Formula, Symmetry, Case, Method, Remark, Formation energy [eV]
YPd4Zn8, "C2/m, No. 12", "neutral Y antisite on the Pd site (Y_Pd), relative to the pure elements, supercell of 26 atoms", r2SCAN, -, 1.80
NbRhCu4, "F-43m, No. 216", "neutral Nb antisite on the Rh site (Nb_Rh), relative to the pure elements, supercell of 24 atoms", AM05, doubtful: it includes the strain energy of another functional's geometry, 1.30
Sr2Pd4P3Sb, P-4m2, "neutral H interstitial, 30-atom cell, from the pure elements", r2SCAN, -, 0.30
Mg2CrMn3S8, "R-3m, No. 166", "neutral Mn vacancy (V_Mn), relative to the pure elements, supercell of 28 atoms", PBEsol, -, 2.25
Ge3Sn2SiN8, "Pm, No. 6", "neutral Si antisite on the Ge site (Si_Ge) (site 1 of 3), relative to the pure elements, supercell of 28 atoms", PET-OMat-S (machine-learned potential), -, -2.56
Hf2VZn, "P4/mmm, No. 123", "neutral vanadium antisite on the Zn site, relative to the pure elements, supercell of 32 atoms", PET-OMat-S (machine-learned potential), -, 1.12
Y3MnAl3Ge2, "P-62m, No. 189", "neutral Y vacancy (V_Y), relative to the pure elements, supercell of 27 atoms", PBEsol, not the ground state, 3.46
SrSbAsO6, "P312, No. 149", "neutral interstitial H (H_i), relative to the pure elements, supercell of 27 atoms", SevenNet-0 (machine-learned potential), -, 0.29
YNi4Al, "Cmmm, No. 65", "neutral Al antisite on the Y site (Al_Y), relative to the pure elements, supercell of 36 atoms", HSE06, doubtful: it includes the strain energy of another functional's geometry, 1.81
Hf2Ta2C3, "P-1, No. 2", "neutral Ta antisite on the Hf site (Ta_Hf), relative to the pure elements, supercell of 35 atoms", r2SCAN, -, 0.70
YCu3Al2, "Cmcm, No. 63", "neutral Al antisite on the Y site (Al_Y), relative to the pure elements, supercell of 24 atoms", HSE06, doubtful: it includes the strain energy of another functional's geometry, 1.85
potassium hexachloromanganate(II) (K4MnCl6), "Im-3m, No. 229", "neutral Cl vacancy (V_Cl), relative to the pure elements, supercell of 44 atoms", r2SCAN, -, 4.50
YZr11, "P6/mmm, No. 191", "neutral Zr vacancy (V_Zr) (next to 2 Y and 10 Zr), Zr-rich environment, 36 atoms per supercell", r2SCAN+SOC, doubtful: it includes the strain energy of another functional's geometry, 2.40
Ru2GeSn, "P4/mmm, No. 123", "neutral Sn antisite on the Ge site (Sn_Ge), relative to the pure elements, supercell of 32 atoms", r2SCAN+SOC, -, 0.51
CoZnO2, Pc, "neutral Zn-on-Co antisite, 32-atom cell, from the pure elements", PBEsol, -, -1.65
Sc5CO5, "C2/m, No. 12", "neutral native Sc interstitial (Sc_i), relative to the pure elements, supercell of 33 atoms", TM, doubtful: it includes the strain energy of another functional's geometry, -0.92
La2Ir4ZnGe3, "P-4m2, No. 115", "neutral interstitial H (H_i), relative to the pure elements, supercell of 30 atoms", PBEsol, doubtful: this method may have relaxed the cell to another structure than the given one, -0.05
BiIn3Sb2Te9, "P1, No. 1", "neutral Bi antisite on the In site (Bi_In) (site 1 of 3), relative to the pure elements, supercell of 30 atoms", HSE06+D3(BJ), doubtful: it includes the strain energy of another functional's geometry, 0.18
LiCaCl3, R3c, "neutral Li-on-Ca antisite, 40-atom cell, from the pure elements", r2SCAN+rVV10, -, 5.39
Sc2TeS, R3m, "neutral S-on-Te antisite, 28-atom cell, from the pure elements", PBEsol, -, -0.86
NaAcFeH6, P3m1, "neutral H interstitial, 27-atom cell, from the pure elements", HSE06, doubtful: it includes the strain energy of another functional's geometry, 1.48
ScCoTiSi2, "C2/m, No. 12", "neutral Si vacancy (V_Si) (3-fold site), relative to the pure elements, supercell of 30 atoms", r2SCAN+rVV10, -, 3.64
Sr2CaAu2, "P4/mbm, No. 127", "neutral Sr antisite on the Ca site (Sr_Ca), relative to the pure elements, supercell of 40 atoms", HSE06, doubtful: it includes the strain energy of another functional's geometry, 0.19
RhNiCu2Al4, Amm2, "neutral Rh vacancy, 32-atom cell, from the pure elements", r2SCAN+SOC, doubtful: it includes the strain energy of another functional's geometry, 2.12